[r²SCAN+rVV10] LiCu4B10C10N10I5 (P1): density = 3.75 g/cm³, energy above competing phases = 44 meV/atom, cohesive energy = 6.10 eV/atom
[r²SCAN's bands fitted to HSE06's (with spin-orbit coupling)] tetraarsenic trisulfide (As4S3) (P2_13, No. 198), temperature: 600, bands: hse06, doping: 21: band gap of the bands used, in HSE06 with spin-orbit coupling, negative for an overlap = 3.17 eV